Crystal; Space group; Case; Theory; Remark; Result
Au1 Cd1 Lu6; Pm-3; -; RPBE; -; electronic DOS in a window of about ±0.2 eV centered on the Fermi energy 1.186 states/eV per atom
Al1 Ni1; C2/m; -; DFT (PBEsol); -; "electronic DOS in a window of about ±0.2 eV centered on the Fermi energy 0.385 states/eV per atom; Fermi-surface average of v_F 4.957 10⁵ m/s"
Al2 Mn6 Pt1; P-62m; pressurized to 15 GPa; DFT (PBEsol); doubtful; electronic DOS in a window of about ±0.2 eV centered on the Fermi energy 1.102 states/eV per atom
Nb1 O6 Sr2 Ti1; P4/mmm; pressurized to 4 GPa; WC; -; electronic DOS in a window of about ±0.2 eV centered on the Fermi energy 0.182 states/eV per atom
Ga2AlInAsBi3; Cm; +1% uniaxial strain along [010]; DFT (PBEsol); doubtful; electronic DOS in a window of about ±0.2 eV centered on the Fermi energy 0.074 states/eV per atom
β-LiPb; -; -3.6% uniaxial deformation along [110]; DFT (PBEsol); -; "electronic DOS in a window of about ±0.2 eV centered on the Fermi energy 0.342 states/eV per atom; Fermi-surface average of v_F 13.68 10⁵ m/s; energy difference ΔE with respect to the unstrained lattice 4.749 meV atom⁻¹; tension-positive uniaxial stress -1.988 GPa"
O4 Ru1 Ta1; Cmmm; -; DFT (PBE); -; "electronic DOS in a window of about ±0.2 eV centered on the Fermi energy 0.550 states/eV per atom; spin polarisation of the electronic states near the Fermi level -49.50 %; maximum local spin moment 0.771 Bohr magnetons"
SiC; R3m; at 9 GPa; GFN1-xTB (tight binding); -; electronic DOS in a window of about ±0.2 eV centered on the Fermi energy 0.146 states/eV per atom
B4 Fe2 Mn1 Pt1; Pm; -; SCAN; -; "electronic DOS in a window of about ±0.2 eV centered on the Fermi energy 0.479 states/eV per atom; spin polarisation of the electronic states near the Fermi level -15.57 %; maximum local spin moment 2.181 Bohr magnetons"
Sn2CGe; P-4m2; -; DFT (PBEsol); -; "electronic DOS in a window of about ±0.2 eV centered on the Fermi energy 0.181 states/eV per atom; Fermi-surface average of v_F 3.770 10⁵ m/s; Voigt–Reuss–Hill shear modulus 38.60 GPa; VRH Young's modulus 99.45 GPa; elastic stiffness c11 126.7 GPa; elastic stiffness c12 49.46 GPa"
Ca1 Pd2; Fd-3m; at the lattice parameters of CaAl2; DFT (PBE); -; electronic DOS in a window of about ±0.2 eV centered on the Fermi energy 0.600 states/eV per atom
Pd6GeSi2; P-6; -; LAK; -; electronic DOS in a window of about ±0.2 eV centered on the Fermi energy 0.201 states/eV per atom
La3Tl; Pm-3m; +2.4% biaxial strain in the (001) plane; MS2; -; "electronic DOS in a window of about ±0.2 eV centered on the Fermi energy 1.347 states/eV per atom; Fermi-surface average of v_F 2.728 10⁵ m/s"
Ba-122 (Ba122); -; +0.8% uniaxial deformation along [001]; DFT (PBE); -; "electronic DOS in a window of about ±0.2 eV centered on the Fermi energy 0.721 states/eV per atom; energy difference ΔE with respect to the unstrained lattice 0.241 meV atom⁻¹; tension-positive uniaxial stress 0.415 GPa"
W3Mn3B4; Amm2; +2% uniaxial strain along [001]; optB86b-vdW; -; "electronic DOS in a window of about ±0.2 eV centered on the Fermi energy 0.569 states/eV per atom; spin polarisation of the electronic states near the Fermi level 16.62 %; maximum local spin moment 1.941 Bohr magnetons"
Ag1 Cu1 Sn1; I4/mmm; -; DFT (PBE); -; electronic DOS in a window of about ±0.2 eV centered on the Fermi energy 0.338 states/eV per atom